## amorphous In-Ga-Zn oxide (In:Ga:Zn = 5:1:3), O atom (bonded to 1 In and 2 Zn; to 1 In and 3 Zn without the defect; 3.22 Å from the defect) at an O vacancy holding one H (charge -1; as H on metal; the missing O was bonded to 1 Ga and 2 Zn; nearest metals In at 1.6 Å, In at 1.8 Å, Zn at 1.9 Å, Zn at 3.5 Å and In at 3.6 Å)
HSE06 on r2SCAN geometries results
remark: such values missed their lab check; a learned potential made the glass; it may ionize in a larger cell; metals trap two of the electrons, and in HSE06 such forms are almost never as stable as charge +1; the sign means little, as η is near 1
oxygen-17 quadrupolar coupling C_Q: 4.57 MHz

## low-density amorphous InGaZnO4 (4.75 g/cm³), O atom (bonded to 2 In and 1 Ga; 3.90 Å from the defect) at an O vacancy (charge +2; the missing O was bonded to 3 In; nearest metals In at 2.4 Å, In at 2.6 Å, In at 2.9 Å, Zn at 3.1 Å and In at 4.0 Å)
HSE06 on r2SCAN geometries results
remark: such values missed their lab check; a learned potential made the glass
oxygen-17 quadrupolar coupling C_Q: 4.37 MHz

## amorphous indium-gallium oxide (1:1 In:Ga), O atom (bonded to 3 In and 1 Ga; to 2 In and 1 Ga without the defect; 3.09 Å from the defect) at an O vacancy holding two H (charge +2; as one H on metal and a hydroxyl; the missing O was bonded to 1 In and 2 Ga; nearest metals In at 2.0 Å, Ga at 2.2 Å, Ga at 2.2 Å, Ga at 3.2 Å and In at 3.3 Å)
DFT (r2SCAN) results
remark: such values missed their lab check; a learned potential made the glass; the structure isn't a minimum in HSE06
oxygen-17 quadrupolar coupling C_Q: 2.31 MHz
quadrupole asymmetry parameter η: 0.28

## amorphous InGaZnO_x (In/Ga/Zn molar ratio 2/3/1), O atom (bonded to 1 In, 1 Ga and 1 Zn; 3.45 Å from the defect) at interstitial H (charge -1; as H on metal; nearest metals Zn at 1.6 Å, Ga at 2.6 Å, Ga at 2.7 Å, Ga at 3.1 Å and Ga at 3.1 Å)
HSE06 on r2SCAN geometries results
remark: such values missed their lab check; a learned potential made the glass; usually not the lowest form at this charge; the sign means little, as η is near 1
oxygen-17 quadrupolar coupling C_Q: -4.78 MHz